Calculated properties

Q: What does SevenNet-0 (machine-learned potential) give for Cs2SrSnGeSe4 (Cm)?
A: The formation energy is -1.1 eV/atom.

Task: estimate the PET-OMat-S (machine-learned potential) result for Sc5InGaN7 (R3m).
Answer: formation energy -1.4 eV/atom

Q: What does DFT (PBEsol) give for Pt2Si (Fm-3m)?
A: The formation energy is -0.7 eV/atom.
Experiment gives Pt2Si (I4/mmm) a formation enthalpy of -213 kJ/mol (298 K).

Task: estimate the optPBE-vdW result for Mg$_2$AuAlTe$_4$ (I$\bar{4}$2m).
Answer: formation energy -0.6 eV/atom

Q: What does vdW-DF3-opt2 give for Mg$_2$Pt$_5$P$_2$ (P4/mmm) (remark: doubtful: it includes the strain energy of another functional's geometry)?
A: The formation energy is -0.7 eV/atom.

Task: estimate the DFT (PBEsol) result for ZrCu$_4$Zn (F$\bar{4}$3m).
Answer: formation energy -0.2 eV/atom

Q: What does HSE06 hybrid DFT give for RhCu3Al6 (P3m1)?
A: The formation energy is -0.5 eV/atom.

Q: What does SCAN give for In$_4$Hf$_2$GeO$_{12}$ (P1) (remark: doubtful: it includes the strain energy of another functional's geometry)?
A: The formation energy is -2.4 eV/atom.

Task: estimate the SevenNet-l3i5 (machine-learned potential) result for ScMnSi (P4/nmm).
Answer: formation energy -0.6 eV/atom

Task: estimate the HSE06 hybrid DFT result for HfZrMoTe$_6$ (P3m1) (remark: doubtful: it includes the strain energy of another functional's geometry).
Answer: formation energy -0.7 eV/atom

Task: estimate the DFT (PBEsol) result for FeCu$_9$Zn$_2$ (P4/mmm).
Answer: formation energy 0.0 eV/atom

Q: What does HSE06 hybrid DFT give for CaTaO$_2$ (C2/m) (remark: doubtful: it includes the strain energy of another functional's geometry)?
A: The formation energy is -2.0 eV/atom.

Q: What does r2SCAN meta-GGA give for Sc$_3$PtMn$_2$ (P4/mmm)?
A: The formation energy is -0.5 eV/atom.

Task: estimate the DFT (PBEsol) result for VSn$_4$ (I$\bar{4}$2m).
Answer: formation energy 0.0 eV/atom

Q: What does PET-OMAD-S (machine-learned potential) give for MgScPt$_4$Ge$_2$ (Amm2)?
A: The formation energy is -0.8 eV/atom.

Task: estimate the HSE06 hybrid DFT result for LaRu$_{12}$ (I4/mmm) (remark: doubtful: it includes the strain energy of another functional's geometry).
Answer: formation energy 0.2 eV/atom

Q: What does r2SCAN meta-GGA give for W$_2$VCo$_2$Si$_4$ (P3m1)?
A: The formation energy is 0.0 eV/atom.

Task: estimate the rev-vdW-DF2 result for CI$_4$ (Fdd2).
Answer: formation energy 0.2 eV/atom

Q: What does r2SCAN meta-GGA give for C12H12Cl4AgN2 (P-1) (remark: doubtful: it includes the strain energy of another functional's geometry)?
A: The formation energy is -0.2 eV/atom.

Task: estimate the DFT (PBEsol) result for IrPt$_4$Al$_5$ (P4/mmm).
Answer: formation energy -0.9 eV/atom

Task: estimate the HSE06 hybrid DFT result for Sc2PSb (P63/mmc).
Answer: formation energy -1.4 eV/atom

Task: estimate the r2SCAN meta-GGA result for Sr$_4$Se$_3$ (R$\bar{3}$m).
Answer: formation energy -2.0 eV/atom

Q: What does DFT-LDA give for Ni$_2$GeO$_4$ (Fd$\bar{3}$m)?
A: The formation energy is -1.3 eV/atom.

Task: estimate the PET-MAD-S 1.6 (machine-learned potential) result for AuAl$_8$ (I4/mmm).
Answer: formation energy -0.1 eV/atom